At the r²SCAN+U level, CaLaFeVO₆ (space group P1, #1) shows a mean Bader charge (Ca) of 1.61 e, a mean Bader charge (La) of 2.15 e, a mean Bader charge (Fe) of 1.91 e, a mean Bader charge (V) of 2.21 e and a mean Bader charge (O) of -1.31 e.

At the DFT (r2SCAN) level, Rb₂KWO₃F₃ (space group Fmm2, #42) shows a calculated least direct gap with spin-orbit coupling of 3.73 eV.

At the DFT (r2SCAN) level, HfTi₂InN (space group P4/mmm, #123) shows a bulk modulus of 156 GPa.

According to DFT (r2SCAN), Hf₂V₄Zn₃C₃ (space group C2/c, #15) has a states at the Fermi level per eV per atom of its element (Hf 5d) of 0.53, a states at the Fermi level per eV per atom of its element (V 3d) of 0.84, a states at the Fermi level per eV per atom of its element (Zn 3d) of 0.016 and a states at the Fermi level per eV per atom of its element (C 2p) of 0.057.